a-InGaZnO (In:Ga:Zn = 2:3:1), In atom (neighbours O at 2.08, 2.16, 2.20, 2.28 and 2.31 Å; nearest metal Ga at 3.01 Å; 2.01 Å from the defect) at an O vacancy (charge +1; the missing O was bonded to 2 In and 2 Ga; nearest metals Ga at 1.9 Å, In at 2.0 Å, In at 2.6 Å, Ga at 2.7 Å and Zn at 3.0 Å) | r2SCAN (remark: a learned potential made the glass; this form is never the stable one in HSE06) | l = 0 component of the spin population in the atom's PAW augmentation sphere: 0.045 electrons | atomic p spin population (PAW sphere): 0.042 electrons | d-projected spin population within the atomic PAW sphere: 0.010 electrons
gas-phase oxidative addition Ru(chd)(CO)2 + CH4 → RuH(CH3)(chd)(CO)2, chd: 1,3-cyclohexadiene | ωB97M-V//ωB97X-D3(BJ) | Eckart transmission coefficient for the highest-energy transition state at 100 °C: 1.4 | Eckart transmission coefficient for the highest-energy transition state at 200 °C: 1.3 | Eckart transmission coefficient for the highest-energy transition state at 300 °C: 1.2 | Eckart transmission coefficient for the highest-energy transition state at 400 °C: 1.1
gas-phase reaction Bi(NEtMe)3 → Bi(NHMe)(NEtMe)2 + C2H4 | transition-state theory on CCSD(T)//PBE0-D3(BJ) (remark: not checked against measurements) | log10 k$_{uni}$ (s⁻¹) in the high-pressure limit at 200 °C: -14.9 | log10 k$_{uni}$ (s⁻¹) in the high-pressure limit at 300 °C: -10.0 | log10 k$_{uni}$ (s⁻¹) in the high-pressure limit at 400 °C: -6.5
Co(0001) (clean surface), ordered monolayer of the phosphonic acid C4H11O3P (R-PO(OH)2 → RPO3* + H2, R = butyl), 4.76 molecules/nm², 1 per cell | optB88-vdW on rev-vdW-DF2 geometries (remark: not checked against measurements; noisy by about 0.05 eV) | bare-surface work function Φ$_{0}$: 5.24 eV
OZn, missing zinc atom, charge +1, spin 3/2, about C3v symmetry, nucleus: Zn with 4 O at 1.96 to 1.98 Å, 4.84 Å from the atom with the most spin, mean of 6 alike | HSE06 | site spin magnetisation (Voronoi-cell integration): 0.001 electrons | d-orbital spin population in the atom's PAW sphere: 0.001 electrons
4H-SiC (P63mc), Y on C's site, 4H polytype, quasi-cubic (k) C site, charge +2, 1 unpaired electron, Y relaxed off the site, no free-carrier scattering, 1e20 defects/cm³ | PBEsol (partly with r2SCAN force constants) + T-matrix and Boltzmann transport (remark: the same calculation in r2SCAN missed its lab check on dopants that give free carriers; the defect's scattering is probably a little low; leaves out scattering by the defect's spin or reorientation; from a small supercell, whose images affect the defect strongly) | mean inverse phonon lifetime at 2 THz from defect-induced force-constant changes alone: 0.81 ns⁻¹ | mean inverse phonon lifetime at 3 THz from defect-induced force-constant changes alone: 6.1 ns⁻¹ | mean inverse phonon lifetime at 4 THz from defect-induced force-constant changes alone: 110 ns⁻¹ | mean inverse phonon lifetime at 6 THz from defect-induced force-constant changes alone: 120 ns⁻¹ | mean inverse phonon lifetime at 8 THz from defect-induced force-constant changes alone: 220 ns⁻¹ | mean inverse phonon lifetime at 12 THz from defect-induced force-constant changes alone: 240 ns⁻¹
bare (0001) face of ruthenium, reaction [C2H3O2]* + MoCl5 → Cl* + [C2H3O2]MoCl4* at a full inhibitor layer of acetic acid (bound by AcOH → C2H3O2* + ½ H2; 7.6 per nm²), surface cell area 1.57 nm², p = 10 Pa | transition-state theory on rev-vdW-DF2//r2SCAN+rVV10 (remark: not checked against measurements; each molecule is taken to wait as the bound ion; the adsorbed precursor is ionized, so this holds only at about one per cell; with estimated vibrations) | log10 of the forward rate constant from the adsorbed state (s⁻¹) at 400 °C: -7.3
gaseous AlMe(Me-amd)⁻, singlet, anion of: (N,N'-dimethylacetamidinato)(methyl)aluminium | ωB97X-D3(BJ) | Al–C distance (center to ligand): 2.043 angstrom | Al–N distance (center to ligand): 2.062 angstrom | bond angle ∠(C–Al–N): 99 degrees | N-Al-N bond angle: 64 degrees